Simulation summary

| crystal | symmetry | system | method | result |
|---|---|---|---|---|
| Ge2Ru3SiZr3 | #189 | - | r²SCAN | electronic density of states near the Fermi level (within about 0.4 eV) 0.444 states/eV per atom |
| Au3InZr4 | #123 | neutral Au vacancy (V_Au) (site 2 of 3), 32-atom simulation cell | MS-B86bl | electronic density of states near the Fermi level (within about 0.4 eV) 0.968 states/eV per atom |
| A15 Nb3Sn | Pm-3n | Cr substituting for Nb, 1 in 24 | r²SCAN | electronic density of states near the Fermi level (within about 0.4 eV) 0.989 states/eV per atom; spin polarisation in the vicinity of the Fermi level -10.33 %; total spin magnetic moment of the cell 4.359 μB; largest on-site spin moment 2.808 μB |
| GaRu4Y5 | #123 | - | r2SCAN+SOC | electronic density of states near the Fermi level (within about 0.4 eV) 0.633 states/eV per atom |
| MoV5 | #164 | neutral vanadium antisite on the Mo site, 36-atom simulation cell | r2SCAN+SOC | electronic density of states near the Fermi level (within about 0.4 eV) 1.398 states/eV per atom |
| AlCaCu | #157 | Zn substituting for Al (Zn_Al), substitution level 1/9 | WC | electronic density of states near the Fermi level (within about 0.4 eV) 0.546 states/eV per atom |
| MgCuSnS4 | Imma | - | LDA | electronic density of states near the Fermi level (within about 0.4 eV) 0.660 states/eV per atom |
| SiTe | #166 | Al substituting for Si (Al_Si), substitution level 1/14 | HSE06 | electronic density of states near the Fermi level (within about 0.4 eV) 0.082 states/eV per atom |
| La2N2Ni | #139 | neutral Ni antisite on the N site (Ni_N), 25-atom simulation cell | PBEsol | electronic density of states near the Fermi level (within about 0.4 eV) 0.391 states/eV per atom |
| Fe5Sn | #164 | neutral Sn antisite on the Fe site (Sn_Fe) (next to 8 Fe and 3 Sn), 36-atom simulation cell | GAM | electronic density of states near the Fermi level (within about 0.4 eV) 0.618 states/eV per atom; spin polarisation in the vicinity of the Fermi level -43.50 %; largest on-site spin moment 2.720 μB |
| ordered In0.75Ga0.25P0.5Sb0.5 | #160 | neutral Ga antisite on the In site (Ga_In) (next to 4 P), 32-atom simulation cell | r2SCAN+D3(BJ) | electronic density of states near the Fermi level (within about 0.4 eV) 0.036 states/eV per atom |
| LaAlGe2 | P-3m1 | - | r²SCAN | electronic density of states near the Fermi level (within about 0.4 eV) 0.334 states/eV per atom; Voigt–Reuss–Hill shear modulus 26.18 GPa; modulus of elasticity (Hill average) 69.96 GPa; elastic stiffness constant C11 98.29 GPa; elastic stiffness constant C12 68.68 GPa; elastic stiffness constant C13 45.96 GPa |